First-principles data

Q: What does RPA@PBEsol give for Mn9Co2Pt (P-3m1, No. 164) (remark: doubtful: it includes the strain energy of another functional's geometry)?
A: The formation energy referenced to the Pm-3m phases of Mn3Co and Mn3Pt is 4.154 meV/atom.